Calculated properties

Na2V3O7 (P-3) by r²SCAN+U => electron DOS mass mde 4.2 m0, effective density of states in the conduction band at 300 K 2.1e+20 per cm³, energy difference from the first conduction band to the next with the same spin 0.00 eV, energy separation to the opposite-spin conduction band minimum 0.35 eV, density of states effective mass of holes 16 m0, valence band effective density of states Nv at 300 K 1.7e+21 per cm³
CuNd2RbSeS3 (Cmcm) by r²SCAN+rVV10 => electron DOS mass mde 0.95 m0, effective density of states in the conduction band at 300 K 2.3e+19 per cm³, energy separation between the two lowest conduction bands 0.00 eV, hole eff. mass 0.88 m0, density of states effective mass of holes 1.2 m0, valence band effective density of states Nv at 300 K 3.3e+19 per cm³
PuLaKCl6 (P-31c) by r²SCAN+rVV10 => electron DOS mass mde 15 m0, effective density of states in the conduction band at 300 K 1.5e+21 per cm³, energy difference from the first conduction band to the next with the same spin 0.00 eV, energy separation to the opposite-spin conduction band minimum 0.14 eV, density of states effective mass of holes 25 m0, valence band effective density of states Nv at 300 K 3.2e+21 per cm³
Pb2Cs2TeSe2 (C2/m) by r²SCAN+rVV10 => electron DOS mass mde 0.58 m0, effective density of states in the conduction band at 300 K 1.1e+19 per cm³, energy separation between the two lowest conduction bands 1.29 eV, hole eff. mass 0.80 m0, density of states effective mass of holes 2.2 m0, valence band effective density of states Nv at 300 K 8.2e+19 per cm³
SrNaI3 (P-6) by r²SCAN+rVV10 => electron DOS mass mde 1.9 m0, effective density of states in the conduction band at 300 K 6.7e+19 per cm³, energy separation between the two lowest conduction bands 0.60 eV, hole eff. mass 1.9 m0, density of states effective mass of holes 2.9 m0, valence band effective density of states Nv at 300 K 1.2e+20 per cm³
C16H13CuIN2P (P-1) by r²SCAN+rVV10 => electron DOS mass mde 7.3 m0, effective density of states in the conduction band at 300 K 5e+20 per cm³, energy separation between the two lowest conduction bands 0.09 eV, density of states effective mass of holes 16 m0, valence band effective density of states Nv at 300 K 1.6e+21 per cm³, VB1–VB2 splitting 0.02 eV
C2H3AgN4 (C2/c) by r²SCAN+rVV10 => electron DOS mass mde 1.8 m0, effective density of states in the conduction band at 300 K 6e+19 per cm³, energy separation between the two lowest conduction bands 0.58 eV, hole eff. mass 2.9 m0, density of states effective mass of holes 6.9 m0, valence band effective density of states Nv at 300 K 4.6e+20 per cm³
RuCoNaCl6 (C2) by r²SCAN+U => electron DOS mass mde 17 m0, effective density of states in the conduction band at 300 K 1.8e+21 per cm³, energy difference from the first conduction band to the next with the same spin 1.25 eV, hole eff. mass 5.5 m0, density of states effective mass of holes 6.7 m0, valence band effective density of states Nv at 300 K 4.4e+20 per cm³